PET-OMat-S (machine-learned potential) gives CdMnTe₂ (P3̄m1) (remark: without LO-TO splitting) a top zone-centre optical mode of 143 cm-1.
HSE06@PBE predicts that Cd3F2Br4 (I4/mmm) (+2.4% biaxial strain in the (001) plane) has a computed direct band gap of 2.837 eV.